Computed values

Q: What does hybrid DFT (HSE06) give for WMoPtAl9 (space group P312)?
A: The density of states within about 0.4 eV of the Fermi level is 0.291 states/eV per atom.

Task: estimate the DFT (r2SCAN) result for SrCaNCl (space group P-3m1).
Answer: static permittivity 13.3

Q: What does hybrid DFT (HSE06) give for YGeBi (space group Cmcm)?
A: The volume is 25.4 Å³/atom.

Q: What does hybrid DFT (HSE06) give for KAlBiH (space group P3m1)?
A: The lattice constant a is 4.474 Å, the lattice constant c is 6.155 Å, the density is 4.298 g/cm³, the mean distance to the nearest neighbour is 2.198 Å and the mean distance from K to its 3 nearest neighbours is 2.720 Å.

Q: What does DFT (LDA) give for HfPt2Zn (space group P4/mmm) (remark: without LO-TO splitting)?
A: The top optical phonon is 204 cm-1.

Q: What does DFT (PBEsol) give for PtPd3 (space group Pm-3m) (on the lattice of PtNi3)?
A: The density of states within about 0.2 eV of the Fermi level is 1.363 states/eV per atom and the mean Fermi velocity is 3.831 10⁵ m/s.

Q: What does hybrid DFT (HSE06) give for As2O2Te (space group I4/mmm)?
A: The lowest optical phonon at the zone centre (negative if imaginary) is -263.4 cm⁻¹.

Q: What does PET-OMAD-S+D3(BJ) (machine-learned potential) give for ordered Cs0.5Rb0.5Se (space group Pmc21)?
A: The shear modulus (Hill average) is 13.28 GPa, the Young's modulus (Hill average) is 33.03 GPa, the Poisson's ratio (Hill average) is 0.243, the longitudinal speed of sound in a polycrystal is 2.814 km/s, the transverse speed of sound in a polycrystal is 1.640 km/s and the elastic Debye temperature is 171.3 K.

Task: estimate the DFT (r2SCAN) result for Au3Sn6BiSb2 (space group C2/m) (remark: without LO-TO splitting).
Answer: top optical phonon 124 cm-1

Task: estimate the SCAN result for Cd2Mg2SeTe3 (space group R3m) (remark: doubtful: it includes the strain energy of another functional's geometry).
Answer: energy of formation -0.81 eV/atom

Q: What does r²SCAN+rVV10 give for Hg2Br3I (space group Cm) (at 0.5 GPa)?
A: The volume is 32.5 Å³/atom.

Task: estimate the DFT (r2SCAN) result for CaAg4P2 (space group Cmmm).
Answer: volume 18.4 Å³/atom